Calculated properties

Calculations on PbSnTe2 in P4/mmm with r2SCAN yield an a of 4.567 angstrom, a lattice parameter c of 6.459 angstrom, a calculated density of 7.163 g/cm^3, a mean nearest-neighbor separation of 3.229 angstrom and a min. internuclear distance of 3.229 angstrom.

Calculations on a Cd-on-Li substitution in lithium gallium selenide in P-4m2 (on 1 of 8 sublattice sites) with PBEsol yield an a of 3.966 angstrom, a lattice parameter c of 6.003 angstrom, a ⟨d⟩ from the doped site to its 4 NNs of 2.618 angstrom and a change in average atomic volume of 2.429 %.

With r²SCAN+D3(BJ), we obtain for a vanadium-on-W substitution in WMoS4 in P-6m2 (on 1 of 4 sublattice sites) an a of 3.176 angstrom, a lattice parameter c of 12.17 angstrom, a ⟨d⟩ from the doped site to its 6 NNs of 2.353 angstrom and a change in average atomic volume of -1.119 %.

Calculations on a Lu-on-Y substitution in LaYAl2O6 in R32 (on 1 of 4 sublattice sites) with PBE yield an a of 5.356 angstrom, a lattice parameter c of 12.99 angstrom, a ⟨d⟩ from the doped site to its 3 NNs of 2.238 angstrom and a change in average atomic volume of -0.311 %.